1. wurtzite AlN, vanadium atom occupying an Al lattice site, charge +1, spin 1/2, about Cs symmetry, nucleus: Al with 4 N at 1.88 to 1.93 Å, 3.13 Å from the atom with the most spin, mean of 2 alike: r2SCAN on HSE06 geometries (remark: sensitive to the k-mesh; the isotropic part lacks core polarization) ²⁷Al Fermi contact coupling A_iso 11.2 MHz, b(²⁷Al) = (A∥ − A_iso)/2 1.19 MHz